Simulation summary

Calculations on a (110)-oriented film of B4CO4 (slab thickness of about 12 Å, indexed in the ordered cell, O atoms nearest the surface replaced with Se) with DFT-r2SCAN yield a computed Eg^dir of 1.935 eV. Calculations on a (110) slab of silver aluminium oxide (AgAlO2) in I-42d (5.2 Å thick) with DFT-HSE06 yield a computed Eg^dir of 2.986 eV. With DFT-HSE06, we obtain for InAl4N2P3 in R3m a computed Eg^dir of 0.590 eV and a mh* (harmonic average over directions) of 0.349 m0. With HISS, we obtain for the (100) surface of AcHO2 in P21 (17.0 Å film) a computed Eg^dir of 5.196 eV. Calculations on the (11-20) surface of SrCa2N2 in P-3m1 (5.9 Å film) with DFT-r2SCAN yield a computed Eg^dir of 0.813 eV. Calculations on Hf3Ti2S10 in C2/m with BEEF-vdW yield a computed Eg^dir of 0.523 eV. Calculations on the (001) surface of ScGaO3 in C2/c (7.9 Å film) with HISS yield a computed Eg^dir of 5.618 eV. Calculations on a (11-20) slab of Cd4ZnSTe4 in R3m (8.9 Å thick) with DFT-PBEsol yield a computed Eg^dir of 1.445 eV. Calculations on Be3ZnCd2Se3Te3 in P31m with DFT-PBEsol yield a computed Eg^dir of 1.306 eV. With HSE12s, we obtain for a (001) film of CdHgTe2 (about 12 Å thick (on the ordered crystal's own axes)) a computed Eg^dir of 1.503 eV. Calculations on a (10-10) slab of cesium magnesium triiodide (CsMgI3) in P63/mmc (21.1 Å thick) with DFT-HSE06 yield a computed Eg^dir of 4.421 eV. When bulk CsMgI3 (CsNiCl3 type, P63/mmc) is measured, the band gap is 4.8 eV (approximate value). With DFT-r2SCAN, we obtain for NaLiTe in Pnma a computed Eg^dir of 3.142 eV. With DFT-r2SCAN, we obtain for a (11-20) slab of In2Ga2STe3 in R3m (6.2 Å thick) a computed Eg^dir of 0.726 eV. Calculations on the (100) surface of MgTl2SiSe4 in I-42m (11.9 Å film) with AM05 yield a computed Eg^dir of 0.980 eV. Calculations on the (010) surface of Ag2HgGeSe3Te in Cm (8.4 Å film) with HSE12 yield a computed Eg^dir of 2.244 eV. With HSE12s, we obtain for the (11-20) surface of KCdBiCl6 in P312 (6.9 Å film) a computed Eg^dir of 4.880 eV.